β-trilithium phosphate, Si_P, substituted fraction x = 1/4 by PBE => net spin magnetization integrated over the cell 1 μ_B, maximum spin magnetic moment on a single atom 0.186 μ_B
SrGaAl2As (P3m1) by PBEsol => electronic DOS in a window of about ±0.4 eV centered on the Fermi energy 0.264 states/eV per atom
Ga2AlAsSb2(11-20) slab (P3m1), thickness t = 4.2 Å by r²SCAN => CBM depth below vacuum 3.66 eV
zincblende zinc(II) sulfide (F-43m), Br_S, substituted fraction x = 1/16 by PBEsol (remark: doubtful) => substitutional energy 1.96 eV
Pd2SiGe(010) slab (Pmc21), thickness t = 12.3 Å by PBEsol => electronic DOS in a window of about ±0.2 eV centered on the Fermi energy 0.422 states/eV per atom
BST50 (Pm), neutral V_O (site 1 of 4), periodic cell with 30 atoms by PBEsol => average outward displacement of the defect's nearest neighbors 0.138 Å, largest displacement of a host atom 0.179 Å
Ge3Si7 (Cm), neutral Ge_Si (site 4 of 7), periodic cell with 30 atoms by PBE => average outward displacement of the defect's nearest neighbors 0.044 Å, largest displacement of a host atom 0.044 Å
LaIrSi3 (I4mm), neutral V_Si (5-fold site), periodic cell with 45 atoms by r²SCAN => average outward displacement of the defect's nearest neighbors 0.172 Å, largest displacement of a host atom 0.211 Å
InAlN2 (Cm), (010) surface, 8.3 Å film by HSE06@PBE => CBM depth below vacuum 3.97 eV
Na2PtC2 (P-3m1), neutral Cu_i, 30-atom cell, μ_i = μ_i(pure element) by PBE (remark: doubtful) => energy of formation 0.83 eV
elemental silver(001) slab, thickness t = 12.4 Å by SCC-DFTB (tight binding) => electronic DOS in a window of about ±0.2 eV centered on the Fermi energy 0.337 states/eV per atom
InAl2P3(100) slab (Cmc21), thickness t = 17.9 Å by PBE => calculated smallest valence-to-conduction band gap at the same k-point 2.058 eV
AgInCl4 (C2/m), two-dimensional crystal, 1-layer slab by PBE+D3(BJ) => mean NN distance 2.564 Å, vertical distance between the top and bottom atoms 2.988 Å, lattice parameter a 3.809 Å, lattice constant b 6.848 Å
titanium arsenide (P63/mmc), neutral V_As (site 1 of 2), periodic cell with 32 atoms by PBEsol => average outward displacement of the defect's nearest neighbors -0.021 Å, largest displacement of a host atom 0.068 Å
TaNbC2 (P4/mmm) by PBEsol => electronic DOS in a window of about ±0.4 eV centered on the Fermi energy 0.334 states/eV per atom
stishovite (silicon dioxide), (100) surface, thickness t = 6.3 Å by LAK => CBM depth below vacuum 3.59 eV [expt.: SiO2 (amorphous): electron affinity = 0.9 eV (298 K)]